Computed values

We ran PBEsol+DMFT on CrNiP (P-62m, No. 189) and found that its largest paramagnetic-state d-shell local moment at long times is 1.128 μB and its maximum instantaneous local moment of a d shell is 2.292 μB.

We ran PBEsol+DMFT on Sr2TaNbN2O4 (I4, No. 79) and found that its largest paramagnetic-state d-shell local moment at long times is 0.045 μB and its maximum instantaneous local moment of a d shell is 1.457 μB.

We ran PBEsol+DMFT on TaFePt2 (I4/mmm) and found that its largest paramagnetic-state d-shell local moment at long times is 1.933 μB and its maximum instantaneous local moment of a d shell is 2.376 μB.

When a neutral W vacancy defect (Va_W) (next to 5 S and 1 Se) in W2V2S7Se (Cm, No. 8) (24-atom simulation cell) is calculated with PBEsol+DMFT, the largest paramagnetic-state d-shell local moment at long times is 0.484 μB and the maximum instantaneous local moment of a d shell is 1.816 μB.

When the (0001) facet of TiAu3Zn3 (R-3, No. 148) (d_slab = 12.0 Å) is calculated with PBEsol+DMFT, the largest paramagnetic-state d-shell local moment at long times is 0.807 μB, the maximum instantaneous local moment of a d shell is 1.842 μB and the m*/m_band is 1.471.

When the (010) facet of MnFe2Ga (Immm, No. 71) (d_slab = 4.0 Å) is calculated with PBEsol+DMFT, the largest paramagnetic-state d-shell local moment at long times is 3.662 μB and the maximum instantaneous local moment of a d shell is 3.792 μB.

We ran PBEsol+DMFT on SrCuMnTe3 (P21/m, No. 11) and found that its largest paramagnetic-state d-shell local moment at long times is 4.137 μB and its maximum instantaneous local moment of a d shell is 4.217 μB.

When the (001) facet of CuTa2O6 (P-1, No. 2) (d_slab = 5.9 Å) is calculated with PBEsol+DMFT (remark: not the ground state), the largest paramagnetic-state d-shell local moment at long times is 0.842 μB and the maximum instantaneous local moment of a d shell is 0.940 μB.

We ran PBEsol+DMFT on Ti substituting for La in La2FeZnO6 (R-3) (1 in 8) and found that its largest paramagnetic-state d-shell local moment at long times is 4.600 μB and its maximum instantaneous local moment of a d shell is 4.637 μB.

When Co3Ni (I4/mmm, No. 139) is calculated with PBEsol+DMFT, the largest paramagnetic-state d-shell local moment at long times is 0.841 μB, the maximum instantaneous local moment of a d shell is 1.631 μB and the m*/m_band is 2.308.

When Ta substituting for Sn (Ta_Sn) in Sn2TiO4 (P42/mbc, No. 135) (1/8 substitution) is calculated with PBEsol+DMFT, the largest paramagnetic-state d-shell local moment at long times is 0.000 μB and the maximum instantaneous local moment of a d shell is 1.100 μB.

When Sb substituting for Al (next to 7 Al and 5 Mn) in γ2-Mn5Al8 (R3m) (1 in 16) is calculated with PBEsol+DMFT, the largest paramagnetic-state d-shell local moment at long times is 2.056 μB and the maximum instantaneous local moment of a d shell is 2.744 μB.

When Hf2FeIr (P4/mmm) is calculated with PBEsol+DMFT, the largest paramagnetic-state d-shell local moment at long times is 0.869 μB and the maximum instantaneous local moment of a d shell is 1.847 μB.

We ran PBEsol+DMFT on VCl2I (Amm2, No. 38) and found that its largest paramagnetic-state d-shell local moment at long times is 1.995 μB and its maximum instantaneous local moment of a d shell is 2.319 μB.

We ran PBEsol+DMFT on the (110) facet of Cr3CAs (Cmcm, No. 63) (d_slab = 8.4 Å) (remark: not the ground state) and found that its largest paramagnetic-state d-shell local moment at long times is 3.897 μB and its maximum instantaneous local moment of a d shell is 4.056 μB.

When CaRh2GeP (I4mm) is calculated with PBEsol+DMFT, the largest paramagnetic-state d-shell local moment at long times is 0.080 μB, the maximum instantaneous local moment of a d shell is 1.168 μB and the m*/m_band is 1.083.